{"formula": "β-Ga2O3 (space group C2/m) doped with 3.2×10²¹ cm⁻³ Ta (8.33% substitution on the Ga sublattice)", "case": "periodic neutral impurity centers of C_1h symmetry, 6 O in the first coordination shell, pristine r2SCAN lattice vectors, non-SOC calculation", "xc": "TASK on r2SCAN geometries", "remark": "not checked against measurements; dopant states pin the Fermi level, so the carrier count is an estimate", "mean energy of the third-lowest majority-spin Ta d level in the conduction band above the valence band edge [eV]": 6.04, "bottom of the third-lowest majority-spin Ta d level in the conduction band (above the valence band edge) [eV]": 6.00, "top of the third-lowest majority-spin Ta d level in the conduction band (above the valence band edge) [eV]": 6.25, "occupancy of the third-lowest spin-majority Ta-derived d level within the CB [%]": 0.0, "share on Ta of the third-lowest majority-spin Ta d level in the conduction band [%]": 75}